First-principles data

1. the reaction MoH2Cp2* → MoHCp2* + H* on Mo/Si-terminated tetragonal MoSi2(110): rev-vdW-DF2 Mo-H distance in the transition state (breaking bond) 2.90 Å, magnitude of the transition state's imaginary frequency (rigid slab) 193 cm-1, net Bader charge on the adsorbate in the transition state -0.64 e, zero-point correction to the forward barrier -0.04 eV